DFT results

We ran RPBE on r²SCAN geometries on substitutional germanium on an niobium site in a-Ni₆₀Nb₄₀ (sample mean, one value per site) (remark: not checked against measurements; a learned potential made the glass; only 2 sites gave a value) and found that its substitution energy (against bulk Ge and bulk Nb) is -0.12 eV.
We ran r²SCAN+rVV10 on rescaled rev-vdW-DF2 geometries on Zr_Nb in NbSi₂(101̄2) (Si-terminated, site depth 3.3 Å) (remark: the same calculation in rev-vdW-DF2 missed its lab check on pure metals) and found that its substitution energy (Zr taken from solid Zr, Nb returned to solid Nb) is 0.02 eV and its segregation energy (from the like site 4.1 Å deep, negative if this site is favored) is -0.25 eV.
When substitutional Zn at the Ti site 5.1 Å below the Si/Ti-terminated Ti₅Si₃(0001) surface is calculated with RPBE on rescaled rev-vdW-DF2 geometries (remark: the same calculation in rev-vdW-DF2 missed its lab check on pure metals), the substitution energy (Zn taken from solid Zn, Ti returned to solid Ti) is 1.72 eV.
We ran rev-vdW-DF2 on the Mg_Si defect in the topmost plane of the Si-terminated (021) surface of ZrSi₂ (lattice constants c < a < b) (remark: this method missed its lab check on pure metals; metastable, as the impurity lies lower away from the site) and found that its substitution energy (Mg taken from solid Mg, Si returned to solid Si) is 0.41 eV and its segregation energy (from the like site 5.6 Å deep, negative if this site is favored) is -1.06 eV.
When the Pt_Ni defect at a site 4.0 Å under the (111) surface of ferromagnetically ordered Ni is calculated with RPBE on rescaled rev-vdW-DF2 geometries (remark: the same calculation in rev-vdW-DF2 missed its lab check on pure metals), the substitution energy (Pt taken from solid Pt, Ni returned to ferromagnetic solid Ni) is -0.21 eV.
When Cu(111) with one top-layer Cu atom replaced by Rh is calculated with BEEF-vdW on rescaled rev-vdW-DF2 geometries (remark: the same calculation in rev-vdW-DF2 missed its lab check on pure metals), the substitution energy (Rh taken from solid Rh, Cu returned to solid Cu) is 0.12 eV and the segregation energy (from the like site 4.1 Å deep, negative if this site is favored) is 0.25 eV.
When the Zr_Co defect 3.0 Å beneath the Co/Si-terminated (100) surface of CoSi is calculated with r²SCAN+rVV10 on rescaled rev-vdW-DF2 geometries (remark: the same calculation in rev-vdW-DF2 missed its lab check on pure metals; the slab may have a lower magnetic state; the clean slab may be magnetic), the substitution energy (Zr taken from solid Zr, Co returned to ferromagnetic solid Co) is 1.80 eV.
When Ru(101̄1) with one top-layer Ru atom replaced by As is calculated with RPBE on rescaled rev-vdW-DF2 geometries (remark: the same calculation in rev-vdW-DF2 missed its lab check on pure metals), the substitution energy (As taken from gaseous AsH3 minus 3/2 H2, Ru returned to solid Ru) is -2.02 eV and the segregation energy (from the like site 4.4 Å deep, negative if this site is favored) is -2.46 eV.
When substitutional H on the Ni site 4.4 Å below the Ni-terminated δ-Ni₂Si(100) surface (b<a<c, H to one side of the vacancy, vacancy creation included) is calculated with r²SCAN+rVV10 on rescaled rev-vdW-DF2 geometries (remark: the same calculation in rev-vdW-DF2 missed its lab check on pure metals; the clean slab may be magnetic), the substitution energy (H taken from gaseous ½ H2, Ni returned to ferromagnetic solid Ni) is 1.78 eV.
When Mg in place of one Mo atom 4.6 Å below the Si-terminated hexagonal MoSi2(10-11) surface is calculated with BEEF-vdW on rescaled rev-vdW-DF2 geometries (remark: the same calculation in rev-vdW-DF2 missed its lab check on pure metals), the substitution energy (Mg taken from solid Mg, Mo returned to solid Mo) is 2.74 eV.
We ran r²SCAN+rVV10 on rescaled rev-vdW-DF2 geometries on Pd in place of one Pt atom 4.0 Å below the Si-terminated PtSi(011) surface (axes b < a < c) (remark: the same calculation in rev-vdW-DF2 missed its lab check on pure metals) and found that its substitution energy (Pd taken from solid Pd, Pt returned to solid Pt) is 0.25 eV.
We ran rev-vdW-DF2 on a single niobium solute atom on a substitutional site 1.8 Å below the (100) surface of rhodium (remark: this method missed its lab check on pure metals) and found that its substitution energy (Nb taken from solid Nb, Rh returned to solid Rh) is -2.16 eV and its segregation energy (from the like site 3.7 Å deep, negative if this site is favored) is -0.50 eV.